Simulation summary

1. Hf6CN2 in P-31m: r2SCAN net moment 0.00 μB/atom
2. silver thiophosphate (Ag3PS4) in Pmn21: r2SCAN+rVV10 net moment 0.00 μB/atom
3. RuRh7 in Fm-3m: r2SCAN net moment 0.00 μB/atom
4. CsCuO2 in Cmcm: r2SCAN net moment 0.00 μB/atom
5. Sr2TaO3N in Immm: r2SCAN+rVV10 net moment 0.00 μB/atom
6. Er5Ru19P12 in P-62m: r2SCAN (remark: 4f moments left out) net moment 0.00 μB/atom
7. Ti3VN4 in Pm-3m: r2SCAN net moment 0.00 μB/atom
8. TiGeO4 in Cmmm: HSE06 net moment 0.00 μB/atom